{"compound": "Pt₄Y₃Ge₆", "space_group": "P2₁/m", "system": "(014) surface", "method": "r2SCAN meta-GGA", "γ_surf [J/m^2]": 1.10}
{"compound": "OsNbB", "space_group": "Pbam", "system": "(120) surface", "method": "r2SCAN meta-GGA", "γ_surf [J/m^2]": 3.33}
{"compound": "CdAsP", "space_group": "Pna2₁", "system": "(111) surface", "method": "r2SCAN meta-GGA", "remark": "may be polar", "γ_surf [J/m^2]": 0.60}
{"compound": "Mg4CuIn", "space_group": "C2/c", "system": "(130) surface", "method": "r2SCAN meta-GGA", "γ_surf [J/m^2]": 0.77}
{"compound": "dolomite-type BaTiB₂O₆", "system": "(10-17) surface", "method": "r2SCAN meta-GGA", "γ_surf [J/m^2]": 0.68}
{"compound": "PbGd", "space_group": "P4/mmm", "system": "(110) surface", "method": "r2SCAN meta-GGA", "γ_surf [J/m^2]": 0.74}
{"compound": "ZnLaCsTe₃", "space_group": "Cmcm", "system": "(041) surface", "method": "r2SCAN meta-GGA", "γ_surf [J/m^2]": 0.27}
{"compound": "Al₉Ni₂Sr", "space_group": "P6/mmm", "system": "(10-11) surface, spin polarization neglected", "method": "r2SCAN meta-GGA", "γ_surf [J/m^2]": 1.15}
{"compound": "Pt₅Mn₂Ge", "space_group": "Pbam", "system": "(010) surface", "method": "r2SCAN+rVV10", "γ_surf [J/m^2]": 2.01}
{"compound": "BeCsCl₃", "space_group": "R3m", "system": "(12-32) surface", "method": "r2SCAN+rVV10", "remark": "perhaps lowered by a distortion", "γ_surf [J/m^2]": 0.24}
{"compound": "In3AsSe3", "space_group": "Cm", "system": "(310) surface", "method": "r2SCAN+rVV10", "γ_surf [J/m^2]": 0.58}
{"compound": "Hg2SnGeAs4", "space_group": "I-4", "system": "(110) surface", "method": "r2SCAN+rVV10", "γ_surf [J/m^2]": 0.60}
{"compound": "Bi₄InBa₄", "space_group": "P4₂/nmc", "system": "(100) surface", "method": "r2SCAN meta-GGA", "γ_surf [J/m^2]": 0.44}
{"compound": "Zn₂Ag₃SbO₆", "space_group": "R-3c", "system": "(11-20) surface", "method": "r2SCAN meta-GGA", "γ_surf [J/m^2]": 0.89}
{"compound": "Ni₅B₃", "space_group": "I4/mcm", "system": "(101) surface, spin polarization neglected", "method": "r2SCAN meta-GGA", "γ_surf [J/m^2]": 2.33}
{"compound": "Cu₃RbSe₂", "space_group": "P-3m1", "system": "(10-12) surface", "method": "r2SCAN meta-GGA", "γ_surf [J/m^2]": 0.32}
{"compound": "K₃SiTe₃", "space_group": "C2/m", "system": "(11-1) surface", "method": "r2SCAN+rVV10", "γ_surf [J/m^2]": 0.35}
{"compound": "Mn₃Mo₃C", "space_group": "Fd-3m", "system": "(311) surface", "method": "r2SCAN meta-GGA", "γ_surf [J/m^2]": 2.74}
{"compound": "CaNi₃C₄O₁₂", "space_group": "R32", "system": "(10-11) surface", "method": "r2SCAN+U", "γ_surf [J/m^2]": 0.59}
{"compound": "AlNdGe", "space_group": "I4₁md", "system": "(110) surface", "method": "r2SCAN meta-GGA", "γ_surf [J/m^2]": 1.07}
{"compound": "In₂FeS₄", "space_group": "P-3m1", "system": "(0001) surface", "method": "r2SCAN+rVV10", "γ_surf [J/m^2]": 0.13}
{"compound": "orthorhombic BeSiN2", "space_group": "Pna21", "system": "(110) surface", "method": "r2SCAN meta-GGA", "remark": "may be polar", "γ_surf [J/m^2]": 2.73}
{"compound": "Pt₃Fe₁₃", "space_group": "Pm-3m", "system": "(221) surface", "method": "r2SCAN meta-GGA", "γ_surf [J/m^2]": 2.42}
{"compound": "SnZnCu₂Te₃Se", "space_group": "Cm", "system": "(10-1) surface", "method": "r2SCAN+rVV10", "γ_surf [J/m^2]": 0.50}